Simulation summary

crystal & symmetry & system & theory & remark & result \\
\hline
Hf3Zr2Ti2N7 & C2/m & - & LDA & - & electronic density of states near the Fermi level (within about 0.4 eV) 0.395 states/eV per atom \\
KSrSb & P6$_3$/mmc & (10$\bar{1}$0)-oriented surface, t$_{film}$ = 10.0 Å & PBEsol & - & computed energy band gap 0.00 eV \\
WSnS$_4$ & Pmmn & sheet, 1 layer thick & HSE06 & - & vacuum work function 6.16 eV \\
Mo6CoIr & Pm-3 & - & GAM & doubtful: it includes the strain energy of another functional's geometry & mixing enthalpy with respect to Pm$\bar{3}$n Mo$_3$Ir and Pm$\bar{3}$n Mo$_3$Co -0.021 meV per atom \\
SrCoSi & P4/nmm & neutral vacancy on the Si sublattice (V$_{\mathrm{Si}}$), 24-atom cell, chemical potentials of the pure elements & MACE-MPA-0 (machine-learned potential) & - & defect formation energy 2.61 eV \\
Ca2PtPd3Al4 & P-4m2 & neutral Pt-on-Pd antisite (5-fold site), 30-atom cell, from the pure elements & HSE06 & doubtful: it includes the strain energy of another functional's geometry & defect formation energy -0.78 eV \\
Sc$_2$ZrNiCu$_2$Al$_3$ & Amm2 & - & r2SCAN+rVV10+SOC & - & electronic density of states near the Fermi level (within about 0.4 eV) 0.619 states/eV per atom \\
Ti$_6$N$_2$O & P$\bar{3}$1m & - & PBEsol+DMFT & - & largest screened d-shell local moment in the paramagnetic phase 0.112 Bohr magnetons; max. instantaneous d moment 1.550 Bohr magnetons \\